Simulation summary

PBEsol gives Zr₅Sb₄ (zirconium antimonide) (No. 193) a magnetic moment of 0.00 μB per atom.

r2SCAN predicts that YIr₃Si₂ (yttrium iridium silicide) (No. 191) has a magnetic moment of 0.00 μB per atom.

LDA gives Nb2Se3S (P3m1) a magnetic moment of 0.00 μB per atom.

PBE predicts that CoMoCl₅ (cobalt molybdenum chloride) (No. 12) has a magnetic moment of 0.00 μB per atom.

r2SCAN+rVV10 gives Mg(OH)2 (P31m) a magnetic moment of 0.00 μB per atom.

PBE predicts that ScPtSn intermetallic (No. 189) has a magnetic moment of 0.00 μB per atom.

PBE predicts that LiBe₂H₅ (lithium beryllium hydride) (No. 26) has a magnetic moment of 0.00 μB per atom.

r2SCAN gives MgTe₂ (magnesium telluride) (No. 14) a magnetic moment of 0.00 μB per atom.

r2SCAN+rVV10 predicts that PbMn2O3(CO3) (R-3) has a magnetic moment of 0.00 μB per atom.

PBE gives CeScS2 (Fd-3m) a magnetic moment of 0.00 μB per atom.

r2SCAN predicts that LiTa4C5 (I4/m) has a magnetic moment of 0.00 μB per atom.

PBE gives Cu₃VO₄ (copper vanadium oxide) (No. 121) a magnetic moment of 0.00 μB per atom.

r2SCAN+U gives Co₂F₇ (cobalt fluoride) (No. 2) a magnetic moment of 1.00 μB per atom.

PBE gives Ni6PdPt (P4/mmm) a magnetic moment of 0.62 μB per atom.

PBE gives YSc₅Ga₃ intermetallic (No. 182) a magnetic moment of 0.00 μB per atom.

r2SCAN predicts that TlNiCl₃ (thallium nickel chloride) (No. 194) has a magnetic moment of 0.00 μB per atom.

PBE predicts that ZrB (Pnma) has a magnetic moment of 0.00 μB per atom.

r2SCAN predicts that LuYSeF₄ (No. 160) has a magnetic moment of 0.00 μB per atom.

r2SCAN gives PbHfF₇ (lead hafnium fluoride) (No. 6) a magnetic moment of 0.00 μB per atom.

r2SCAN+U predicts that Y₅U₂O₁₂ (yttrium uranium oxide) (No. 1) (remark: the magnetic order is undecided) has a magnetic moment of 0.16 μB per atom.

HSE06 predicts that NaGdSiS₄ (No. 62) has a magnetic moment of 1.00 μB per atom.

r2SCAN gives δ3-MoN a magnetic moment of 0.00 μB per atom.

r2SCAN predicts that RbNaPtAs2 (Cmcm) has a magnetic moment of 0.00 μB per atom.

r2SCAN+rVV10 gives KGd2CuS4 (Cmcm) a magnetic moment of 0.00 μB per atom.